| Formula | Symmetry | Functional | Remark | Mean Fermi velocity [10⁵ m/s] |
|---|---|---|---|---|
| PdPtSr2 | Fm-3m | TPSS | doubtful | 4.494 |
| ordered Mg0.5Zn0.5Au | P4/mmm | HISS+SOC | doubtful | 15.32 |